DFT results

Calculations on the (100) surface of Cs2Sb in #62 (d_slab = 16.0 Å) with DFT (r2SCAN) yield a surface energy σ of 0.19 J/m^2. With r2SCAN+rVV10, we obtain for the (11-20) surface of Co3Ni2Pd in #156 (d_slab = 5.1 Å) a DOS within ~0.2 eV of EF of 0.878 states/eV per atom, an electron spin polarization in an energy window around EF of -60.55 % and a maximum site-projected spin moment of 2.151 μB. Calculations on a neutral H interstitial in CuP2O4H4 in P21/c (44-atom cell) with r2SCAN+D4 yield a total magnetization of the cell of 3 μB and a maximum site-projected spin moment of 0.704 μB. Calculations on Hf incorporated on the Ti sublattice (site 2 of 2) in AgAl3Ti2 in #156 (1/8 substitution) with DFT (r2SCAN) yield a substitutional energy of 0.24 eV.